Calculations on orthorhombic CdSn2PbTe4 (Pmm2, #25) with PET-OMAD-S (machine-learned potential) yield a lowest optical phonon frequency at Γ (imaginary shown as negative) of 13.35 cm⁻¹.

Calculations on orthorhombic CoAu2GeS4 (Pmn21, #31) (no spin) with HSE06 yield a calculated band-gap energy of 0.00 eV.

With HSE06, we obtain for monoclinic Cu3Pt2Co2 (C2/m, #12) (+1.5% biaxial strain in the (001) plane, other dimensions held) a density of states within about 0.2 eV of the Fermi energy of 0.299 states/eV per atom, a DOS spin polarization near EF of -23.92 % and a largest on-site spin moment of 2.372 Bohr magnetons.

Calculations on monoclinic InHgAs (C2/m, #12) (+1.2% uniaxial strain along [001]) with PBEsol yield a longest As–neighbour distance in the first coordination sphere of 3.250 Å and an average lateral strain of -0.411 %.

With HSE06, we obtain for tetragonal CuMo2Al3 (P4/mmm, #123) (-1% biaxial strain in the (001) plane) a mean atomic volume of 14.7 Å³/atom.

Calculations on cubic Mn2Ti (Fd-3m, #227) (spins up-up-down-down) with SCAN+rVV10 yield a magnetization M of 0.00 μB per atom.

With optB88-vdW, we obtain for orthorhombic SnCu2Te3 (Imm2, #44) (+1.5% biaxial strain in the (010) plane) a mean atomic volume of 31.1 Å³/atom.

Calculations on tetragonal Ru8Zr (I4/mmm, #139) with PET-OMat-S (machine-learned potential) yield a Hill-averaged shear modulus GH of 103.2 GPa, an E_VRH of 270.9 GPa, an elastic tensor component C11 of 353.2 GPa, an elastic tensor component C12 of 188.2 GPa, an elastic tensor component C13 of 178.7 GPa and an elastic tensor component C33 of 371.7 GPa.